| formula | symmetry | system | theory | remark | result |
|---|---|---|---|---|---|
| trigonal In4 S1 Se2 Te1 | P3m1, no. 156 | neutral vacancy on the In sublattice (site 1 of 4), cell size N_atoms = 32 | PBE+D3(BJ) | doubtful: the moment doesn't fit the electron count, so bands are partly filled on this k-mesh | total spin magnetic moment of the cell 0.577 Bohr magnetons; largest atomic spin magnetic moment 0.036 Bohr magnetons |
| GeSi2N4 | Pm | neutral N vacancy (site 2 of 8), 28-atom cell | PBEsol | doubtful: the moment doesn't fit the electron count, so bands are partly filled on this k-mesh | total spin magnetic moment of the cell 0.562 Bohr magnetons; largest atomic spin magnetic moment 0.121 Bohr magnetons |
| WMo3S4Te4 | P3m1 | Re substituting for Mo (site 1 of 3), 1 in 9 | r2SCAN+rVV10 | doubtful: the moment doesn't fit the electron count, so bands are partly filled on this k-mesh | total spin magnetic moment of the cell 0.647 Bohr magnetons; largest atomic spin magnetic moment 0.196 Bohr magnetons |
| tetragonal Al2 In1 N6 Sc3 | P4mm, no. 99 | neutral interstitial N, cell size N_atoms = 48 | r2SCAN0 | doubtful | total spin magnetic moment of the cell 0.500 Bohr magnetons; largest atomic spin magnetic moment 0.076 Bohr magnetons |
| GeSi5N8 | Pm | S substituting for N (site 1 of 8), 1 in 16 | PBE+D3 | - | total spin magnetic moment of the cell 1 Bohr magnetons; largest atomic spin magnetic moment 0.114 Bohr magnetons |
| trigonal tin(IV) nitride | P31c, no. 159 | Sn-site Ga (site 1 of 2), 1/12 substitution | PBEsol | doubtful | total spin magnetic moment of the cell 0.500 Bohr magnetons; largest atomic spin magnetic moment 0.099 Bohr magnetons |
| wurtzite AlN | P63mc | Ge substituting for Al, under -0.5% of biaxial strain in the (0001) plane, 1 in 18 | r2SCAN+rVV10 | doubtful | total spin magnetic moment of the cell 0.926 Bohr magnetons |
| tetragonal BZO | I4/mcm, no. 140 | O-site F (site 1 of 2), 1/18 substitution | PBE | doubtful | total spin magnetic moment of the cell 0.234 Bohr magnetons; largest atomic spin magnetic moment 0.030 Bohr magnetons |
| omeiite (OsAs2) | - | Os-site Co, +0.5% biaxial strain in the (010) plane, 1/8 doping | PBEsol | - | total spin magnetic moment of the cell 0.967 Bohr magnetons; largest atomic spin magnetic moment 0.653 Bohr magnetons |
| K3As | P63/mmc | Se substituting for As, 1 in 6 | HSE06 | doubtful | total spin magnetic moment of the cell 1 Bohr magnetons |
| alpha-trisilicon tetranitride | P31c, no. 159 | N-site Se (site 3 of 4), 1/16 substitution | r2SCAN+rVV10 | - | total spin magnetic moment of the cell 1 Bohr magnetons; largest atomic spin magnetic moment 0.189 Bohr magnetons |
| monoclinic BST 50/50 | Cm, no. 8 | neutral vacancy on the O sublattice (site 2 of 4), cell size N_atoms = 30 | PBEsol | doubtful: the moment doesn't fit the electron count, so bands are partly filled on this k-mesh | total spin magnetic moment of the cell 1.304 Bohr magnetons; largest atomic spin magnetic moment 0.097 Bohr magnetons |